Crystal	Space group	System	Method	Strong-absorption edge at α = 10 × 10⁴ cm⁻¹ [eV]	Reflectivity R(λ = 589 nm) [%]	Index of refraction n for 589 nm light	Optical extinction coefficient at a wavelength of 589 nm	Index of refraction n for 193 nm light	Optical extinction coefficient at a wavelength of 193 nm	expt.
Ti3Si4C7	R3m	at p = 4.5 GPa	r2SCAN	1.523	33.83	3.600	0.775	2.508	1.472	-
4H-tin disulfide	-	at p = 6 GPa	DD-RSH-CAM	3.079	25.35	3.028	0.000	3.168	1.947	SnS2 (CdI2 type, P-3m1) at ambient pressure: refractive index = 2.72 (single crystal, at 2100 nm, in the basal plane, 300 K, reflectivity)